Simulation summary

| crystal | case | method | remark | result |
|---|---|---|---|---|
| amorphous InGaZnO4 (cooled at 3 K/ps) | O atom (bonded to 1 Ga and 3 Zn; 3.21 Å from the defect) at an O vacancy (charge 0; the missing O was bonded to 1 In, 1 Ga and 2 Zn; nearest metals In at 1.5 Å, Ga at 1.8 Å, Zn at 2.2 Å, Zn at 2.7 Å and Ga at 3.5 Å) | r2SCAN | such values missed their lab check; a learned potential made the glass; includes a lasting rearrangement of the glass | ¹⁷O C_Q -2.76 MHz; EFG asymmetry parameter η 0.82 |
| amorphous SiO2 with 4.1 OH per nm² | band of the rock of CH3 bonded to Si (the highest in wavenumber of 3 such; 2 modes per cell) at the reacting site before the step O-H* + O-SiMe2(NMe2)* → (O)2SiMe2* + HNMe2 (earlier: SiMe2(NMe2)2 binds at O-H and loses NMe2 as HNMe2), 1.5 nm² cell | PBEsol | not checked against measurements; one small patch, and a learned potential made the glass | IR intensity per cell with the field normal to the surface 46 km/mol |
| extrinsic stacking fault on (1 1 1) with displacement vector 1/6[1 1 -2] on each of two planes in fcc Ir | - | RPBE | not checked against measurements | stacking fault energy 0.337 J/m² |
| N in place of one Cu atom 5.4 Å below the Cu(100) surface | N relaxes off the site | RPBE on rescaled rev-vdW-DF2 geometries | the same calculation in rev-vdW-DF2 missed its lab check on pure metals | formation energy of substitutional N at the Cu site relative to NH3(g) − 3/2 H2(g) and Cu(s) 3.77 eV |